Simulation summary

ωB97X-D3(BJ) run on reactant complex of the gas-phase oxidative addition IrCp + HCl → IrHCpCl, triplet state finished: interatomic distance R(Cl-H) for the bond cleaved during the reaction = 1.29 Å, bond order (Mayer) of the Cl–H bond broken on going from reactants to products = 0.94, r_Ir–Cl (bond formed during the reaction) = 2.36 Å, Mayer bond order for the iridium–chlorine bond established in the course of the reaction = 0.50, r_Ir–H (bond formed during the reaction) = 3.00 Å, Mayer bond order for the iridium–hydrogen bond established in the course of the reaction = 0.00